Formula & Space group & System & Functional & Remark & Result \\
\hline
YAu2 & I4/mmm & (001) surface, 13.4 Å film & r²SCAN & - & density of states within about 0.2 eV of the Fermi level 0.620 states/eV per atom \\
La3Bi2Te & P-3m1 & - & HSE & - & density of states within about 0.2 eV of the Fermi level 0.330 states/eV per atom \\
TiNiAl2 & P3m1 & (11-20) surface, 5.6 Å film & r²SCAN & - & density of states within about 0.2 eV of the Fermi level 0.636 states/eV per atom \\
RuSrGe3(11-20) surface & P63/mmc & t_film = 9.2 Å & HISS & - & density of states within about 0.2 eV of the Fermi level 0.356 states/eV per atom \\
ordered ZrIn0.5Al0.5 & I-4m2 & - & GGA-PBEsol & - & density of states within about 0.2 eV of the Fermi level 0.604 states/eV per atom; mean Fermi velocity 3.128 10⁵ m/s; shear modulus (Hill average) 40.83 GPa; Young's modulus (Hill average) 108.3 GPa; elastic constant C11 147.5 GPa; elastic constant C12 134.0 GPa \\
Fe4NbHf5(110) surface & P4/mmm & t_film = 4.4 Å & r²SCAN & doubtful & density of states within about 0.2 eV of the Fermi level 1.041 states/eV per atom \\
HfAg & P4/nmm & (001) surface, 6.5 Å film & rev-vdW-DF2 & - & density of states within about 0.2 eV of the Fermi level 2.018 states/eV per atom \\
WPtNi & I4mm & (110) surface, 3.8 Å film & vdW-DF-C09 & - & density of states within about 0.2 eV of the Fermi level 1.064 states/eV per atom \\
PdGaAl & I4mm & (100) surface, 10.0 Å film & HISS & - & density of states within about 0.2 eV of the Fermi level 0.191 states/eV per atom \\
Ni2Co4Ru(100) surface & I4mm & t_film = 6.3 Å & rVV10 & doubtful: the cells may differ in a second way, such as a distortion that only some of them made, so their differences needn't come from the stated change & density of states within about 0.2 eV of the Fermi level 1.332 states/eV per atom; spin polarisation near the Fermi level -44.79 %; largest spin moment on one atom 1.861 μB \\
Fe4ScP2(001) surface & P42/mnm & t_film = 8.8 Å & r²SCAN & - & density of states within about 0.2 eV of the Fermi level 0.562 states/eV per atom; spin polarisation near the Fermi level -50.15 %; largest spin moment on one atom 2.848 μB \\
TaMn & Pm-3m & (110) surface, 6.4 Å film & r2SCAN+rVV10 & - & density of states within about 0.2 eV of the Fermi level 0.740 states/eV per atom; spin polarisation near the Fermi level -37.74 %; largest spin moment on one atom 2.709 μB \\